Computed values

formula & system & method & remark & ²⁷Al Fermi contact coupling A_iso [MHz] & axial part b of the aluminum-27 hyperfine interaction (A∥ = A_iso + 2b) [MHz] \\
\hline
wurtzite aluminum nitride & point defect Zn(Al), charge +1, spin 1, about Cs symmetry, nucleus: Al with 4 N at 1.87 to 1.91 Å, 1.91 Å from the atom with the most spin, mean of 3 alike & HSE06 & the isotropic part lacks core polarization & -11.6 & 0.60 \\
corundum (alumina) & Zr(Al)-F(O) complex, charge +1, spin 1/2, about C1 symmetry, nucleus: Al with 5 O at 1.76 to 2.00 Å, 2.9 Å from the atom with the most spin & r2SCAN on HSE06 geometries & the isotropic part lacks core polarization & 19.0 & 4.34 \\
β-gallium oxide & Li(Ga)-Al(Ga) complex, charge +1, spin 3/2, on the Ga site with 4 O at a mean 1.84 Å and the Ga site with 6 O at a mean 2.00 Å, about C1 symmetry, nucleus: Al with 6 O at 1.87 to 2.02 Å, part of the defect, 1.94 Å from the atom with the most spin & r2SCAN on HSE06 geometries & the ground state is unsure; the isotropic part lacks core polarization & -7.50 & 0.35 \\